- a-In–Ga–Zn–O with cation ratio In:Ga:Zn = 4:2:3, O atom (bonded to 1 Ga and 2 Zn; 2.81 Å from the defect) at interstitial H (charge -1; as a hydroxyl; nearest metals In at 2.6 Å, In at 2.7 Å, In at 2.8 Å, In at 2.8 Å and Zn at 3.1 Å): LAK on r2SCAN geometries (remark: such values missed their lab check; a learned potential made the glass; it may ionize in a larger cell; metals trap two of the electrons, and in HSE06 such forms are almost never as stable as charge +1; includes a lasting rearrangement of the glass) quadrupole coupling C_Q of ¹⁷O 4.29 MHz
- non-crystalline Si3N4 with 4.3 surface NH2 and 4.3 surface NH per square nanometer, full inhibitor layer of butanal (bound by butanal → C4H8O*, opening a bond of the surface), 1.16 nm² supercell, coverage of 0.9 molecules/nm²: r2SCAN+rVV10 (remark: one more molecule would fit; one patch of a glass that a learned potential made; the slab has a lower form; this layer may not form) mean length of the C-N bonds to the surface 1.43 Å, mean length of the O-Si bonds to the surface 1.67 Å, mean Bader charge of a molecule's largest adsorbed fragment -0.48 e, change in the cell's dipole moment from the uninhibited surface (positive if its positive end points outward) -0.11 e Å
- a-InGaZnO4 obtained at a quenching rate of 3 K ps⁻¹, In atom (bonded to 5 O; to 6 O without the defect; 2.48 Å from the defect) at an O vacancy holding two H (charge 0; as two H on metals; the missing O was bonded to 2 In and 1 Ga; nearest metals Ga at 1.9 Å, In at 2.0 Å, In at 2.5 Å, Zn at 3.1 Å and Ga at 3.4 Å): HSE06 on r2SCAN geometries (remark: such values missed their lab check, which had only other elements; a learned potential made the glass; the sign means little, as η is near 1) quadrupole coupling C_Q of ¹¹⁵In -321 MHz
- bixbyite Y2O3, Si_i defect, lowest-energy structure on the migration pathway: DFT-HSE06 (remark: not checked against measurements) relaxation volume (charge +4, Fermi level at the valence band top) 22.0 Å³, relaxation volume (charge +4, Fermi level at the conduction band bottom) 40.6 Å³